Simulation summary

trigonal lanthana (La2O3) in P-3m1, A-type structure, in tension along [0001], other stresses relaxed | r2SCAN (remark: not checked against measurements) | engineering strain corresponding to the ideal tensile strength: 15 %
monoclinic IGZO (InGaZnO4) in P2/m, Mg(Zn)–W(In), Ga and Zn ordered in rows, charge +3, on the In site with 6 O at 2.15 to 2.21 Å, atom: Mg with 5 O at 1.95 to 2.12 Å, part of the defect | r2SCAN | Mg Bader charge q (ground state): 1.68 e
2H-MoS2 in P63/mmc, B on Mo's site | r²SCAN+rVV10 | boron Bader net charge at a total defect charge of 0: 1.59 e | boron Bader net charge at a total defect charge of -2: 1.59 e
monoclinic hafnia, S(O), charge +3, spin 1/2, on the O site with 3 Hf at a mean 2.08 Å, about C1 symmetry, nucleus: Hf with 7 O at 2.09 to 2.25 Å and 1 S at 2.61 Å, 2.61 Å from the atom with the most spin | HSE06 (remark: this charge is never the stable one; the isotropic part lacks core polarization) | Hf-177 isotropic HFCC: -9.89 MHz | axial hyperfine constant b of hafnium-177 with A∥ = a + 2b: 0.59 MHz
amorphous Ta2O5 surface bearing 4.7 OH groups per nm², reaction O-H* + Ru(tmm)(CO)3 → O-Ru(CO)3(tmm·H)* (Ru(tmm)(CO)3 = tricarbonyl(trimethylenemethane)ruthenium) at a full inhibitor layer of bis(dimethylamino)dimethylsilane (bound by SiMe2(NMe2)2 + H* → SiC4H12N* + C2H7N; 3.1 per nm²), less one molecule per cell,, 1.27 nm² cell | optB88-vdW//r²SCAN+rVV10 (remark: not checked against measurements; from a constrained structure, not a true saddle; one patch of a glass that a learned potential made; the slab has a lower form) | ΔE‡ relative to the separated reactants: 0.48 eV | activation barrier from the adsorbed state: 1.17 eV | transition-state destabilization by the inhibitor (positive if raised), inhibited minus uninhibited surface at their respective best sites: 0.41 eV
InMe3 adsorbed on α-cristobalite SiO2(101) with 4.9 F per nm², coverage 0.61 per nm², intact | ωB97M-V//r²SCAN+rVV10 (remark: not checked against measurements) | ΔE_ads (negative means binding): -0.49 eV
gas-phase dissociation CaMe2⁻ → CaMe⁻ + CH3 | ωB97M-V//ωB97X-D3(BJ) (remark: not checked against measurements) | dissociation energy at 0 K: 1.88 eV
hexagonal intermetallic YAuIn in P-62m, r2SCAN structure | r²SCAN+SOC + Boltzmann transport with a constant mean free path (remark: the same calculation in r2SCAN missed its lab check; so anisotropic that a polycrystal's value can lie far from the mean) | apparent carrier density 1/(e·abs(⟨RH⟩)) at 295 K: 0.315 ×10²² cm⁻³
H loss from SiH4* to give SiH3* and H* on the Si-terminated (112) facet of tetragonal-phase MoSi2 already carrying 12.1 O adatoms per nm², 1.24 nm² cell | RPBE//rev-vdW-DF2 (remark: not checked against measurements; the surface itself rearranges; the layer has a lower arrangement that the search missed; may include a further rebuilding of the surface) | reaction energy E_rxn, non-interacting separate adsorbates: 0.09 eV
amorphous phase of SrTiO3, reaction Sr-O + H2O → Sr-OH + H-O of one molecule with one Sr-O bond, at the bond with the lowest transition state found | r²SCAN on r²SCAN+rVV10 geometries (remark: barely checked against measurements; a learned potential made the glass; probably about 0.2 eV too low, to judge by coupled cluster on molecules; the search is unsure in glasses with a metal; the attacked bond doesn't fully break) | activation energy Ea from the lowest-energy pre-reaction state at the bond: 0.03 eV
NbRh3 in Pm-3m | r2SCAN (remark: not checked against measurements) | ballistic-limit conductance per cross-sectional area, current crossing the (001) plane: 0.811 ×10¹⁵ S/m² | ballistic-limit conductance per cross-sectional area, current crossing the (110) plane: 0.780 ×10¹⁵ S/m² | ballistic-limit conductance per cross-sectional area, current crossing the (111) plane: 0.789 ×10¹⁵ S/m² | ballistic conductance per area, mean over all planes: 0.794 ×10¹⁵ S/m²
organosilicate glass (SiCOH) with one methyl group to each Si (modelled as Si22C22O33H66), reaction Si-CH3 + H2 → Si-H + CH4 of one molecule with one Si-CH3 bond, at the bond with the lowest transition state found | rev-vdW-DF2 on r²SCAN+rVV10 geometries (remark: barely checked against measurements; the glass is a bond-switching model; probably about 0.2 eV too low, to judge by coupled cluster on molecules) | activation energy Ea from the lowest-energy pre-reaction state at the bond: 2.83 eV